Task: estimate the r²SCAN+rVV10 result for a Zn atom (bonded to 2 C, and to 3 Mo of the surface) of intact adsorbed ZnEt2 on Mo(110), with half a layer of O in threefold hollows (2×1) (coverage 0.89 per nm²) (remark: at best metastable, as a reacted form is lower).
Answer: shortest bond length Zn-C 1.97 Å, longest bond length Zn-C 2.06 Å, shortest bond length Zn-Mo (to the surface) 2.71 Å, longest bond length Zn-Mo (to the surface) 2.91 Å and height above the adsorbate-free surface's top heavy atom 1.1 Å

Task: estimate the r²SCAN+rVV10 result for a Zn atom (bonded to 2 C, and to O of the surface) of intact adsorbed ZnEt2 on hydroxylated (0001) surface of α-Al2O3 with a bridging OH density of 15.3 nm⁻² (adsorbate coverage of 0.73 per nm²).
Answer: shortest bond length Zn-C 1.98 Å, longest bond length Zn-C 2.00 Å, bond length Zn-O (to the surface) 2.16 Å and height above the adsorbate-free surface's top heavy atom 2.1 Å